Simulation summary

- ZrNb3Rh6 (space group P21/m): r²SCAN states at the Fermi level per eV per atom of its element (Zr 4d) 0.43, states at the Fermi level per eV per atom of its element (Nb 4d) 0.83, states at the Fermi level per eV per atom of its element (Rh 4d) 0.50
- rhombohedral CoFe6Pt12 (space group R-3): r²SCAN states at the Fermi level per eV per atom of its element (Fe 3d) 0.87, states at the Fermi level per eV per atom of its element (Co 3d) 0.97, states at the Fermi level per eV per atom of its element (Pt 5d) 0.40
- hexagonal Mg2Sc (space group P6/mmm): r²SCAN states at the Fermi level per eV per atom of its element (Sc 3d) 1.54
- hexagonal PtSrZn4 (space group P-6m2): r²SCAN states at the Fermi level per eV per atom of its element (Sr 4d) 0.91, states at the Fermi level per eV per atom of its element (Pt 5d) 0.34, states at the Fermi level per eV per atom of its element (Zn 3d) 0.011